{"formula": "InZr₃N₅", "sg": "Cm", "xc": "DFT-r2SCAN", "density ρ [g/cc]": 6.27, "decomposition energy (negative if stable) [meV/atom]": 80, "E_coh [eV per atom]": 6.17}